DFT results

B2 IrAl (Pm-3m)
functional: r2SCAN
volume: 13.4 Å³/atom